1. nitrogen-doped silicon (Fd-3m) with a substitutional dopant concentration of 3.9×10²⁰ cm⁻³ (0.781 at.%), periodic array of neutral dopants, at the undoped r2SCAN lattice, site symmetry 3m, no spin-orbit coupling: LAK on r²SCAN geometries (remark: not checked against measurements; another form is close in energy, and other methods may prefer it) impurity potential seen by electrons 0.04 eV from E_C at a crystal momentum transfer of 0.58 Å⁻¹ (rms matrix element × V_cell) 130 eV Å³
2. La-doped β-Ga2O3 (C2/m, 8.33% of Ga sites substituted, 3.2×10²¹ cm⁻³), periodic array of neutral dopants, site beside 6 O, at the undoped r2SCAN lattice, no spin-orbit coupling: DFT-r2SCAN (remark: not checked against measurements) impurity potential seen by electrons 1.74 eV from E_C at a crystal momentum transfer of 0.87 Å⁻¹ (rms matrix element × V_cell) 36 eV Å³
3. GaAs (F-43m) with Te on 6.25% of the As sites (1.4×10²¹ cm⁻³), periodic array of neutral dopants, at the undoped r2SCAN lattice, no spin-orbit coupling: HSE06 on r²SCAN geometries (remark: not checked against measurements) impurity potential seen by electrons 0.41 eV from E_C at a crystal momentum transfer of 1.11 Å⁻¹ (rms matrix element × V_cell) 11 eV Å³
4. heavily doped InAs (F-43m) with 3.7% substitution of As by S ([S] = 6.6×10²⁰ cm⁻³), periodic array of neutral dopants, at the undoped r2SCAN+rVV10 lattice, no spin-orbit coupling: LAK on r²SCAN geometries (remark: not checked against measurements) impurity potential seen by electrons 1.21 eV from E_C at a crystal momentum transfer of 0.60 Å⁻¹ (rms matrix element × V_cell) 150 eV Å³
5. Sn-doped In2O3 (Ia-3, 9.5×10²⁰ cm⁻³, 3.12% of In sites substituted), periodic array of neutral dopants, site beside 6 O, at the undoped r2SCAN lattice, site symmetry -3, no spin-orbit coupling: TASK on r²SCAN geometries (remark: not checked against measurements; another form is close in energy, and other methods may prefer it) impurity potential seen by electrons 1.21 eV from E_C at a crystal momentum transfer of 0.62 Å⁻¹ (rms matrix element × V_cell) 64 eV Å³
6. Ge-doped In2O3 (Ia-3, 9.5×10²⁰ cm⁻³, 3.12% of In sites substituted), periodic array of neutral dopants, site beside 6 O, at the undoped r2SCAN lattice, site symmetry -3, no spin-orbit coupling: DFT-r2SCAN (remark: not checked against measurements; another form is close in energy, and other methods may prefer it) impurity potential seen by electrons 1.21 eV from E_C at a crystal momentum transfer of 0.62 Å⁻¹ (rms matrix element × V_cell) 49 eV Å³